bare Cu(110) facet, reaction MoCl5 → MoCl4* + Cl* (dissociative adsorption), slab model with a 1.08 nm² lateral cell / r²SCAN+rVV10 / TS bond length of the Mo–Cl bond that is cleaved: 4.21 Å / lower-bound estimate of the transition structure's imaginary frequency: 28 cm-1
Co (0001), bare, reaction MoOCl4 → MoOCl3* + Cl*, 0.84 nm² of surface per supercell / r²SCAN+rVV10 (remark: its electronic state is in doubt) / d_TS(Mo–Cl) of the bond cleaved in the reaction: 3.15 Å / lower bound on the imaginary frequency along the reaction coordinate at the transition state: 99 cm-1
bare Rh(111) facet, reaction MoCl5 → MoCl4* + Cl* (dissociative adsorption), slab model with a 0.99 nm² lateral cell / r²SCAN+rVV10 (remark: r2SCAN+rVV10's magnetism here may be an artefact) / TS bond length of the Mo–Cl bond that is cleaved: 3.23 Å / lower-bound estimate of the transition structure's imaginary frequency: 99 cm-1
(0001) surface of β-Si₃N₄ bearing 6.0 chlorine atoms and 6.0 NH groups per square nanometer, reaction Mo(CO)6 → Mo(CO)5* + CO, 1.50 nm² of surface per supercell / r²SCAN+rVV10 / d_TS(Mo–Cl) of the bond formed in the reaction: 3.29 Å / d_TS(Mo–C) of the bond cleaved in the reaction: 3.13 Å / lower bound on the imaginary frequency along the reaction coordinate at the transition state: 86 cm-1 / ZPE correction to the transition-state energy, relative to the separated reactants: -0.03 eV
OH-terminated disordered RuO₂ layer on Ru(0001) at 3.8 OH/nm², modelling native ruthenium oxide, reaction MoOCl4 → MoOCl3* + Cl*, 1.57 nm² of surface per supercell / r²SCAN+rVV10 (remark: a structure isn't fully relaxed; one patch of a glass that a learned potential made) / d_TS(Mo–Cl) of the bond cleaved in the reaction: 3.23 Å / lower bound on the imaginary frequency along the reaction coordinate at the transition state: 25 cm-1
bare Al(111), reaction MoOCl4 → MoOCl3* + Cl* (dissociative adsorption), 1.10 nm² cell / r²SCAN+rVV10 (remark: a structure isn't fully relaxed) / TS bond length of the Mo–Cl bond that is cleaved: 2.90 Å / lower-bound estimate of the transition structure's imaginary frequency: 67 cm-1